- beta-Si3N4 in P63/m, P on Si's site next to a vacancy of N, on the N site with 3 Si neighbours at a mean 1.74 Å, net spin 0 μB at charge -2 and 1 μB at charge -3: HISS (remark: a lower electronic state was found; it has rearranged away from the named sites; such values missed their lab check) vertical emission energy if radiative (electron capture at charge -2) 0.36 eV, vertical photoionization energy (electron release from charge -3) 3.71 eV, vertical emission energy if radiative (hole capture at charge -3) 2.92 eV, vertical photoionization energy (hole release from charge -2) 6.27 eV
- Si<sub>2</sub>N<sub>2</sub>O in Cmc2<sub>1</sub>, bismuth substitutional on silicon, spin-polarized, total moment 0 μB at charge state +1 and 1 μB at charge state 0: r2SCAN (remark: such energies were too low in their lab check) vertical emission energy if radiative (electron capture at charge +1) 3.42 eV, vertical photoionization energy (electron release from charge 0) 5.43 eV, vertical emission energy if radiative (hole capture at charge 0) 0.20 eV, vertical photoionization energy (hole release from charge +1) 2.21 eV
- argutite (GeO<sub>2</sub>), molybdenum substitutional on germanium, spin-polarized, total moment 0 μB at charge state +2 and 1 μB at charge state +1: r2SCAN (remark: such energies were too low in their lab check) vertical emission energy if radiative (electron capture at charge +2) 1.51 eV, vertical photoionization energy (hole release from charge +2) 1.00 eV
- 4H-SiC, pair made of a chlorine substitutional on carbon and a vanadium substitutional on silicon, on the quasi-cubic site of C and the quasi-cubic site of Si, net spin 2 μB at charge +2 and 3 μB at charge +1: DD-r2SCAN (remark: the spin is unsure; such values missed their lab check) vertical emission energy if radiative (electron capture at charge +2) 0.75 eV, vertical photoionization energy (electron release from charge +1) 1.90 eV, vertical emission energy if radiative (hole capture at charge +1) 1.60 eV, vertical photoionization energy (hole release from charge +2) 2.75 eV
- cubic diamond (C), germanium-hydrogen pair (Ge<sub>C</sub>–H<sub>i</sub>), net magnetization 1 μB (q = 0), 0 μB (q = -1), metastable geometry for q = 0: HISS (remark: the pair isn't bound at some charges; such values missed their lab check) vertical emission energy if radiative (electron capture at charge 0) 1.45 eV, vertical photoionization energy (electron release from charge -1) 1.79 eV, vertical emission energy if radiative (hole capture at charge -1) 4.23 eV, vertical photoionization energy (hole release from charge 0) 4.57 eV
- alpha-quartz SiO<sub>2</sub>, sulfur-hydrogen pair (S<sub>O</sub>–H<sub>i</sub>), net magnetization 1 μB (q = +2), 0 μB (q = +1), metastable geometry for q = +1: r2SCAN (remark: the same atoms are lower as another defect; the pair isn't bound at some charges; one charge would lose its carrier to a band; such energies were too low in their lab check) vertical emission energy if radiative (electron capture at charge +2) 6.03 eV, vertical photoionization energy (hole release from charge +2) 0.57 eV
- m-HfO<sub>2</sub>, niobium-silicon pair (Nb<sub>Hf</sub>–Si<sub>Hf</sub>), net magnetization 1 μB (q = 0), 2 μB (q = -1), metastable geometry for q = 0: r2SCAN (remark: the host also self-traps holes; such energies were too low in their lab check) vertical emission energy if radiative (hole capture at charge -1) 2.77 eV, vertical photoionization energy (hole release from charge 0) 4.38 eV
- anatase TiO<sub>2</sub> in I4<sub>1</sub>/amd, vanadium substitutional on titanium, spin-polarized, total moment 0 μB at charge state +1 and 1 μB at charge state 0: HSE06 (remark: such energies were too low in their lab check) vertical emission energy if radiative (electron capture at charge +1) 0.45 eV, vertical photoionization energy (electron release from charge 0) 2.54 eV